Computed values

[r2SCAN] ordered Mg0.25Zn0.75O (space group Cm, No. 8): conduction-band effective mass = 0.24 m_e